Simulation summary

Calculations on ordered Zr0.5Ti0.5Fe [P4/mmm, No. 123] with DFT-PBEsol yield an elastic constant C13 of 116.3 GPa, an elastic constant C33 of 344.3 GPa, an elastic constant C44 of 53.89 GPa, a Poisson's ratio from the Hill-averaged bulk and shear moduli of 0.327, a longitudinal acoustic velocity (polycrystalline average) of 6.167 km/s and a v_t (polycrystal) of 3.130 km/s. Calculations on RbMgBi [P4/nmm, No. 129] with DFT-PBEsol yield an elastic constant C13 of 11.41 GPa, an elastic constant C33 of 27.95 GPa, an elastic constant C44 of 8.62 GPa, a Poisson's ratio from the Hill-averaged bulk and shear moduli of 0.242, a longitudinal acoustic velocity (polycrystalline average) of 2.682 km/s and a v_t (polycrystal) of 1.565 km/s. Calculations on RbIn4I5 [I4/m, No. 87] with DFT-PBEsol yield an elastic constant C13 of 3.34 GPa, an elastic constant C33 of 42.27 GPa, an elastic constant C44 of 1.89 GPa and a Poisson's ratio from the Hill-averaged bulk and shear moduli of 0.335. Calculations on CrRh2 [I4/mmm, No. 139] with DFT-PBEsol yield an elastic constant C13 of 198.4 GPa, an elastic constant C33 of 454.8 GPa, an elastic constant C44 of 177.0 GPa, a Poisson's ratio from the Hill-averaged bulk and shear moduli of 0.275, a longitudinal acoustic velocity (polycrystalline average) of 6.628 km/s and a v_t (polycrystal) of 3.693 km/s. With DFT-PBEsol, we obtain for MgZr2In [I4/mmm, No. 139] an elastic constant C13 of 71.13 GPa, an elastic constant C33 of 123.1 GPa, an elastic constant C44 of 79.64 GPa, a Poisson's ratio from the Hill-averaged bulk and shear moduli of 0.317, a longitudinal acoustic velocity (polycrystalline average) of 4.658 km/s and a v_t (polycrystal) of 2.413 km/s. Calculations on WFe5Al4 [P4/mmm] with DFT-PBEsol yield an elastic constant C13 of 164.8 GPa, an elastic constant C33 of 313.2 GPa, an elastic constant C44 of 136.1 GPa, a maximum spin magnetic moment on a single atom of 0.779 μ_B, a Poisson's ratio from the Hill-averaged bulk and shear moduli of 0.282 and a longitudinal acoustic velocity (polycrystalline average) of 6.523 km/s. Calculations on Y2PtTe [R3m, No. 160] with DFT-PBEsol yield an elastic constant C13 of 58.91 GPa, an elastic constant C33 of 122.7 GPa, an elastic constant C44 of 45.38 GPa, a Poisson's ratio from the Hill-averaged bulk and shear moduli of 0.303, a longitudinal acoustic velocity (polycrystalline average) of 3.873 km/s and a v_t (polycrystal) of 2.059 km/s. Calculations on TiTaZnC [R3m, No. 160] with DFT-PBEsol yield an elastic constant C13 of 102.1 GPa, an elastic constant C33 of 240.9 GPa, an elastic constant C44 of 74.15 GPa, a Poisson's ratio from the Hill-averaged bulk and shear moduli of 0.268, a longitudinal acoustic velocity (polycrystalline average) of 5.476 km/s and a v_t (polycrystal) of 3.083 km/s. With DFT-PBEsol, we obtain for MnAg3Se4 [I-42m, No. 121] an elastic constant C13 of 57.14 GPa, an elastic constant C33 of 60.38 GPa, an elastic constant C44 of 6.67 GPa, a maximum spin magnetic moment on a single atom of 2.375 μ_B, a Poisson's ratio from the Hill-averaged bulk and shear moduli of 0.449 and a longitudinal acoustic velocity (polycrystalline average) of 3.379 km/s. With DFT-PBEsol, we obtain for TiNiAg [I4mm, No. 107] an elastic constant C13 of 116.0 GPa, an elastic constant C33 of 216.4 GPa, an elastic constant C44 of 79.10 GPa and a Poisson's ratio from the Hill-averaged bulk and shear moduli of 0.334. With DFT-PBEsol, we obtain for MgPd2Zn [P4/mmm] an elastic constant C13 of 119.0 GPa, an elastic constant C33 of 144.8 GPa, an elastic constant C44 of 81.07 GPa, a Poisson's ratio from the Hill-averaged bulk and shear moduli of 0.333, a longitudinal acoustic velocity (polycrystalline average) of 4.773 km/s and a v_t (polycrystal) of 2.389 km/s. With DFT-PBEsol, we obtain for Fe8Pt [I4/mmm, No. 139] an elastic constant C13 of 147.8 GPa, an elastic constant C33 of 256.4 GPa, an elastic constant C44 of 119.2 GPa, a maximum spin magnetic moment on a single atom of 2.498 μ_B, a Poisson's ratio from the Hill-averaged bulk and shear moduli of 0.296 and a longitudinal acoustic velocity (polycrystalline average) of 5.424 km/s. With DFT-PBEsol, we obtain for Co2PdNi2 [R-3m] an elastic constant C13 of 129.7 GPa, an elastic constant C33 of 409.1 GPa, an elastic constant C44 of 82.71 GPa, a maximum spin magnetic moment on a single atom of 1.726 μ_B, a Poisson's ratio from the Hill-averaged bulk and shear moduli of 0.304 and a longitudinal acoustic velocity (polycrystalline average) of 6.008 km/s. With DFT-PBEsol, we obtain for Ta2Ir2AlSb [I-42d, No. 122] an elastic constant C13 of 151.8 GPa, an elastic constant C33 of 290.8 GPa, an elastic constant C44 of 92.78 GPa, a Poisson's ratio from the Hill-averaged bulk and shear moduli of 0.317, a longitudinal acoustic velocity (polycrystalline average) of 4.843 km/s and a v_t (polycrystal) of 2.508 km/s. With DFT-PBEsol, we obtain for Ti2InS [R3m, No. 160] an elastic constant C13 of 81.06 GPa, an elastic constant C33 of 186.3 GPa, an elastic constant C44 of 82.16 GPa, a Poisson's ratio from the Hill-averaged bulk and shear moduli of 0.257, a longitudinal acoustic velocity (polycrystalline average) of 5.806 km/s and a v_t (polycrystal) of 3.321 km/s. With DFT-PBEsol, we obtain for Fe4PtPd2Ni3 [P4mm, No. 99] an elastic constant C13 of 168.3 GPa, an elastic constant C33 of 294.4 GPa, an elastic constant C44 of 116.7 GPa, a maximum spin magnetic moment on a single atom of 2.819 μ_B, a Poisson's ratio from the Hill-averaged bulk and shear moduli of 0.312 and a longitudinal acoustic velocity (polycrystalline average) of 5.537 km/s.